formula  case  theory  remark  result
solid Fe(C5H5)2  molecular crystal, space group P21/c, 2 formula units per primitive cell  r²SCAN-D4//rev-vdW-DF2  the same calculation in rev-vdW-DF2 missed its lab check on differences between like compounds; melting and decomposition are ignored; this method overstates metal-organics' vapor pressures, on average over tenfold  common logarithm of the equilibrium vapor pressure in Pa at 0 °C 1.5; common logarithm of the equilibrium vapor pressure in Pa at 25 °C 2.5; common logarithm of the equilibrium vapor pressure in Pa at 50 °C 3.4; common logarithm of the equilibrium vapor pressure in Pa at 100 °C 4.8; equilibrium sublimation temperature at p = 1 Torr 289 K
gas-phase reaction SnCl3(dmae) → SnCl3 + dmae  dmae: 2-dimethylaminoethoxo  a collision-limit estimate on ωB97M-V//PBE0-D3(BJ)  not checked against measurements  log₁₀ of the upper-bound high-pressure-limit rate coefficient in s⁻¹ at 200 °C -19.0; log₁₀ of the upper-bound high-pressure-limit rate coefficient in s⁻¹ at 300 °C -12.1; log₁₀ of the upper-bound high-pressure-limit rate coefficient in s⁻¹ at 400 °C -7.2